Simulation summary

According to DFT-PBEsol, Li3Pd7 in C2/m, #12 has a formation enthalpy of -0.25 eV atom⁻¹.
According to DFT (LDA), C2HgN2Se2 in P2_1/c, #14 has an orientationally averaged effective hole mass (harmonic average) of 1.162 m0.
At the GAM level, YbKBr3 in Pm-3m, #221 (ε_biax = +1.5% in the (111) plane) (remark: 4f levels left out) shows an E_strained − E_unstrained of 1.160 meV/atom and a mean in-plane stress σ∥ (positive = tensile) of 0.419 GPa.
According to MACE-MPA-0 (machine-learned potential), Al7P4Sb3 in R3m, #160 has a formation enthalpy of -0.36 eV atom⁻¹.
At the DFT-HSE06 level, Pd2Mo in Cmcm, #63 (remark: doubtful: it includes the strain energy of another functional's geometry) shows a formation enthalpy of -0.11 eV atom⁻¹.
At the DFT-PBEsol level, MnCr3O8 in Cm, #8 shows a highest spin magnetic moment among all atomic sites of 2.608 μB.
According to MACE-MPA-0 (machine-learned potential), Ag2BeSiTe3S in P1, #1 (remark: without LO-TO splitting) has a maximum zone-center phonon frequency (no LO-TO splitting) of 452 cm^-1.
At the DFT-r2SCAN level, Li3Ni12Co in P4/mmm, #123 shows a speed of sound (shear waves, polycrystal) of 3.105 km s⁻¹ and a θD from elastic constants of 470.9 K.
According to r2SCAN-L, Zn3Cu4 in I4/mmm, #139 has a near-Fermi-level density of states (DOS, window half-width ≈ 0.2 eV) of 0.277 states/eV per atom.
At the OFR2 level, SnSe3 in P4/nmm, #129 shows a mean atomic volume of 25.0 Å3/atom.
At the DFT-HSE06 level, Ni4Co3Fe3 in P3m1, #156 (remark: doubtful: it includes the strain energy of another functional's geometry) shows a formation enthalpy of 0.03 eV atom⁻¹.
According to PBEsol+SOC, MnK2Br4 in I4/mmm, #139 (lattice parameters set to Rb2MnBr4 values) has a total magnetic moment per atom of 0.71 Bohr magnetons per atom.
According to DFT-HSE06, IrCo5Ag2 in Amm2 (+0.5% uniaxial strain along [001]) has a calculated bandgap of 0.00 eV.
At the DFT-r2SCAN level, AgFe8 in I4/mmm, #139 (ε_biax = -2.4% in the (001) plane) shows a total magnetic moment per atom of 2.38 Bohr magnetons per atom.
According to DFT-HSE06, BaHOBr in P6_3mc, #186 has a calculated bandgap of 5.86 eV.
At the BEEF-vdW level, Rb2SiSb2 in Ibam shows an orientationally averaged effective hole mass (harmonic average) of 0.733 m0.